DFT results

According to DD-RSH-CAM, C on O's site in pyrite-type SnO2 (Pa-3) (remark: further charges may be stable) has a (4+/3+) defect level above the top of the valence band of 3.33 eV, a (4+/3+) defect level below the bottom of the conduction band of 0.09 eV, a (3+/2+) defect level above the top of the valence band of 3.37 eV, a (3+/2+) defect level below the bottom of the conduction band of 0.05 eV, a (2+/+) defect level above the top of the valence band of 3.40 eV and a (2+/+) defect level below the bottom of the conduction band of 0.02 eV.

At the DFT-HSE06 level, Ga substituting for Ge (Ga$_{Ge}$) in orthorhombic GeS$_{2}$ (crystallographic site 8a located at 0, 0, 0) (remark: further charges may be stable) shows a (0/-) defect level above the top of the valence band of 0.83 eV and a (0/-) defect level below the bottom of the conduction band of 2.70 eV.

At the r2SCAN with HSE06 band edges level, O substituting for As (O$_{As}$) in BaZnAsF (P4/nmm) shows a (+/0) defect level above the top of the valence band of 0.99 eV and a (+/0) defect level below the bottom of the conduction band of 0.01 eV.

According to DD-RSH-CAM, As substituting for S (As$_{S}$) in HfS$_{3}$ (P2$_{1}$/m) (reduced coordinates (0.03, 0.25, 0.83), position 2e) has a (3+/2+) defect level above the top of the valence band of 0.46 eV, a (3+/2+) defect level below the bottom of the conduction band of 1.79 eV, a (2+/+) defect level above the top of the valence band of 0.63 eV, a (2+/+) defect level below the bottom of the conduction band of 1.62 eV, a (+/0) defect level above the top of the valence band of 1.28 eV and a (+/0) defect level below the bottom of the conduction band of 0.97 eV.

At the r2SCAN with HSE06 band edges level, Na vacancy in NaErS2 (R-3m) (remark: further charges may be stable; 4f levels left out) shows a (0/-) defect level above the top of the valence band of 0.30 eV and a (0/-) defect level below the bottom of the conduction band of 2.95 eV.

At the r2SCAN with HSE06 band edges level, Mo substituting for Ta (Mo$_{Ta}$) in Ta$_{3}$N$_{5}$ (Cmcm) (8f lattice site located at 0, 0.13, 0.56) shows a (+/0) defect level above the top of the valence band of 1.77 eV, a (+/0) defect level below the bottom of the conduction band of 0.46 eV, a (0/-) defect level above the top of the valence band of 2.00 eV and a (0/-) defect level below the bottom of the conduction band of 0.24 eV.

At the r2SCAN+rVV10 with HSE06 band edges level, a Ge-site vacancy (V$_{Ge}$) in Ba$_{2}$GeAs$_{2}$ (P2$_{1}$/c) shows a (0/2-) defect level above the top of the valence band of 0.67 eV and a (0/2-) defect level below the bottom of the conduction band of 0.24 eV.

At the DFT-HSE06 level, interstitial H in Cu2GaBS4 (I-4) shows a (+/-) defect level above the top of the valence band of 1.19 eV and a (+/-) defect level below the bottom of the conduction band of 1.89 eV.

According to DFT-HSE06, H in an interstitial position (H$_{i}$) in zircon-type HoAsO$_{4}$ (remark: 4f levels left out) has a (+/-) defect level above the top of the valence band of 4.18 eV and a (+/-) defect level below the bottom of the conduction band of 1.89 eV.

According to DD-RSH-CAM, the S self-interstitial (S$_{i}$) in rock-salt MgS (Fm$\bar{3}$m) has a (2+/+) defect level above the top of the valence band of 0.79 eV, a (2+/+) defect level below the bottom of the conduction band of 3.67 eV, a (+/0) defect level above the top of the valence band of 1.10 eV and a (+/0) defect level below the bottom of the conduction band of 3.35 eV.

According to r2SCAN with HSE06 band edges, Al on Li's site in K2LiAlP2 (Ibam) has a (2+/+) defect level above the top of the valence band of 1.86 eV, a (2+/+) defect level below the bottom of the conduction band of 0.79 eV, a (+/0) defect level above the top of the valence band of 2.33 eV and a (+/0) defect level below the bottom of the conduction band of 0.32 eV.

At the r2SCAN+rVV10 with HSE06 band edges level, Zr substituting for Tb (Zr$_{Tb}$) in BaTb$_{2}$S$_{4}$ (Pnma) (4c (0.08, 0.25, 0.9)) (remark: further charges may be stable; 4f levels left out) shows a (+/0) defect level above the top of the valence band of 2.28 eV and a (+/0) defect level below the bottom of the conduction band of 0.30 eV.

According to DD-RSH-CAM, a Cu-site vacancy (V$_{Cu}$) in AgCuGa$_{2}$Se$_{4}$ (I$\bar{4}$) has a (0/-) defect level above the top of the valence band of 0.05 eV and a (0/-) defect level below the bottom of the conduction band of 1.77 eV.

At the r2SCAN with HSE06 band edges level, Zr substituting for Tm (Zr$_{Tm}$) in TmAgSe$_{2}$ (P2$_{1}$2$_{1}$2$_{1}$) (remark: 4f levels left out) shows a (+/0) defect level above the top of the valence band of 1.28 eV and a (+/0) defect level below the bottom of the conduction band of 0.77 eV.

According to r2SCAN+rVV10 with HSE06 band edges, the S self-interstitial (S$_{i}$) in HgCd$_{2}$S$_{3}$ (Cmc2$_{1}$) has a (2+/+) defect level above the top of the valence band of 0.40 eV, a (2+/+) defect level below the bottom of the conduction band of 1.21 eV, a (+/0) defect level above the top of the valence band of 0.57 eV and a (+/0) defect level below the bottom of the conduction band of 1.05 eV.

At the DFT-HSE06 level, an Al-site vacancy (V$_{Al}$) in Sr$_{3}$AlP$_{3}$ (Cmce) (remark: further charges may be stable) shows a (3+/+) defect level above the top of the valence band of 0.65 eV, a (3+/+) defect level below the bottom of the conduction band of 1.15 eV, a (+/3-) defect level above the top of the valence band of 0.86 eV and a (+/3-) defect level below the bottom of the conduction band of 0.94 eV.